DFT results

We ran r²SCAN+rVV10 with HSE06 band edges on P63mc CdBr2(0001) [4H polytype] on R-3m NiCl2(0001) and found that its valence band offset Ev(CdBr2) − Ev(NiCl2) is 0.349 eV and its conduction band offset Ec(CdBr2) − Ec(NiCl2) is 0.00290 eV.
When the Si0.59375Ge0.28125Sn0.125/Si heterojunction, strained to Si0.875Ge0.125 (001) is calculated with HSE06+SOC, the conduction band offset Ec(Si) − Ec(Si0.59375Ge0.28125Sn0.125) is -0.144 eV, the valence band offset Ev(Si0.59375Ge0.28125Sn0.125) − Ev(Si) is 0.656 eV, the calculated Eg(Si0.59375Ge0.28125Sn0.125) is 0.535 eV and the calculated Eg(Si) is 1.05 eV.